Compound & Space group & Case & Functional & Remark & Result & measured \\
\hline
tricalcium disilicate & P2₁/c, #14 & - & DFT (r2SCAN) & - & formation energy -3.30 eV per atom & formation enthalpy = -946.7 kcal/mol (rankinite, 298 K) \\
Sr₃AlO₄F & I4/mcm, #140 & - & DFT (r2SCAN) & - & formation energy -3.36 eV per atom & - \\
strontium manganite & Pnma, #62 & - & r2SCAN+rVV10 & - & mean surface energy of the equilibrium shape 1.06 J/m²; share of the equilibrium shape on its main form of face 44 %; flatness of the equilibrium shape 1.05; elongation of the equilibrium shape 1.98; sphericity of the equilibrium shape 0.87; formation energy of a 5 nm particle -2.553 eV per atom & - \\
In₂VO₄(AsO₄) & Pmmn, #59 & Vac_O (q = 0) center, under oxygen-rich conditions & DFT (r2SCAN) & - & formation energy 2.26 eV & - \\
Ge2Si & Pmma & (001) surface & the study of adsorption in HSE06 (starting from r2SCAN's structures) & - & adsorption energy of O by HSE06 0.44 eV; adsorption energy of S by HSE06 -0.46 eV; adsorption energy of O less that of S by HSE06 0.90 eV & - \\
Li₂ThI₆ (lithium thorium iodide) & P-31c, #163 & (11-20) slab, slab: large & the study of adsorption in HSE06 (starting from r2SCAN+rVV10's structures) & - & adsorption energy of CO by HSE06 -0.25 eV & - \\
NaFe₁₆Ge₇O₃₂ & R3m, #160 & - & r2SCAN+U & - & largest atomic moment 3.80 μB; magnetisation 0.00 T; lead of parallel spins over the best other order -19 meV per magnetic atom & - \\
Ca3GaN3 & P63/m & - & DFT (r2SCAN) & - & net magnetic moment 0.00 μB per atom & - \\
Ta-Ni-Bi compound TaNi₅Bi₂ & I4/mmm, #139 & - & r2SCAN+rVV10 & - & net magnetic moment 0.00 μB per atom & - \\
BaMn₄FeGe₃ (barium manganese iron germanide) & P4/mmm, #123 & - & DFT (r2SCAN) & - & formation energy -0.31 eV per atom & - \\
Mg₆Zn₇GaTe₇Se₇ & R3, #146 & - & HSEsol & - & density 4.64 g/cm³; energy above competing phases 72 meV/atom & - \\
Li₂GdScNb₂₀O₃₂ & P1, #1 & - & hybrid DFT (HSE06) & - & calculated least direct gap 1.19 eV & - \\
HfTa₂N (hafnium tantalum nitride) & P4/nmm, #129 & - & DFT (r2SCAN) & - & formation energy -0.93 eV per atom & - \\
Ba₆La₃Cu₆Ta₃O₂₅ & Pmm2, #25 & - & DFT (r2SCAN) & - & bulk modulus 135 GPa & - \\
MgHPO₃·H₂O & Ama2, #40 & - & r2SCAN+U+rVV10 & - & volume 9.7 Å³ per atom & - \\
Hf3Zr5O15 & P1 & - & DFT (r2SCAN) & - & density 7.33 g/cm³; cohesive energy 7.56 eV/atom & - \\
GaAl4As5 & I-4 & - & r2SCAN+rVV10 & - & bulk modulus 77 GPa & - \\
Nd₃CuSiS₇ & P6₃, #173 & - & DFT (r2SCAN) & 4f moments left out & net magnetic moment 0.00 μB per atom & - \\
(C6H10N2)Br2 & P-1 & - & r2SCAN+rVV10 & - & net magnetic moment 0.00 μB per atom & - \\
Ta6Pd16Si7 & Fm-3m & - & DFT (r2SCAN) & - & formation energy -0.46 eV per atom & - \\
GeSClF & Pna21 & (031) surface & DFT (r2SCAN) & - & surface energy 0.03 J/m² & - \\
Na4CuCl5 & P21/m & - & r2SCANh & - & formation energy -1.80 eV per atom & - \\
KNaTiGeO₅ & P4/nmm, #129 & - & DFT (r2SCAN) & - & density 3.53 g/cm³; energy above competing phases 21 meV/atom; cohesive energy 5.15 eV/atom & - \\
Mg₃In₂SnTe₈ (magnesium indium tin telluride) & P-4, #81 & - & r2SCAN+rVV10 & - & volume 35.3 Å³ per atom & - \\